Within HSE12s, a neutral Cu vacancy in PtCu6 (space group R-3) (28-atom cell) is found to have a density of electronic states g(E) within roughly 0.4 eV on either side of the Fermi level of 0.221 states/eV per atom.